Calculated properties

* HfF4 (100), ligand transfer F* + Zn(C2H5)2 → C2H5* + ZnF(C2H5), which hands C2H5 to a top Hf atom (originally bonded to 6 F), in-plane supercell area: 1.52 nm2: r2SCAN+rVV10 zero-point energy correction to the activation barrier, relative to the adsorbed state -0.01 eV, difference in zero-point vibrational energy between the transition state and the separated reactants 0.02 eV, ΔZPE of adsorption before reaction 0.03 eV, zero-point energy correction to the reaction energy, from separated reactants to separated products 0.00 eV
* Si at the Σ27 (115)[1-10] symmetric tilt grain boundary of fcc Cu, solute coverage 1.0 atoms/nm²: RPBE (remark: the same calculation in r2SCAN missed its lab check; may depend on the cell's size) min. E_seg, E(most stable segregation site) − E(most stable site in bulk Cu) -0.11 eV